Calculated properties

When the (11-20) face of Zr2AlC (R-3m) (8.2 Å film) is calculated with MACE-MPA-0 (machine-learned potential), the γ_surf is 2.07 J m⁻².